Computed values

amorphous InGaZnO4 of low density (5.53 g/cm³), O atom (bonded to 1 In and 2 Ga; 3.54 Å from the defect) at an O vacancy (charge +2; the missing O was bonded to 1 Ga and 2 Zn; nearest metals Zn at 2.3 Å, Ga at 2.3 Å, Ga at 3.0 Å, Zn at 3.2 Å and Ga at 3.8 Å)
functional: HSE06 on r²SCAN geometries
remark: such values missed their lab check; a learned potential made the glass; includes a lasting rearrangement of the glass
quadrupole coupling C_Q of ¹⁷O: 5.27 MHz

alpha-quartz silicon(IV) oxide, phosphorus–fluorine defect pair (P_Si–F_i), charge +1, spin 1/2, about C1 symmetry, nucleus: O with 2 Si at 1.68 to 1.88 Å, with the most spin
functional: HSE06
remark: HSE06, which gave the structure, may spread the hole too far
principal ¹⁷O hyperfine value (smallest in size): 60.0 MHz
principal ¹⁷O hyperfine value (middle in size): 60.7 MHz
principal ¹⁷O hyperfine value (largest in size): -288 MHz
core-polarization part of the isotropic ¹⁷O hyperfine coupling: 97.3 MHz